{"compound": "RuNbSi", "space_group": "P-62m, no. 189", "method": "r²SCAN", "shear modulus [GPa]": 111, "Young's modulus [GPa]": 289}
{"compound": "layered CoLiO2", "space_group": "R-3m, no. 166", "method": "r²SCAN", "density [g/cm³]": 5.12, "energy above competing phases [meV/atom]": -52, "cohesive energy [eV/atom]": 4.75, "measured": "density 5.03 g/cm³"}
{"compound": "Ni2Co3Ti5Li3Ge5", "space_group": "I-4m2, no. 119", "method": "r²SCAN", "formation energy [eV per atom]": -0.6}
{"compound": "Ta2AgKO6", "space_group": "R32, no. 155", "method": "r²SCAN", "density [g/cm³]": 8.03, "energy above competing phases [meV/atom]": 19, "cohesive energy [eV/atom]": 6.24}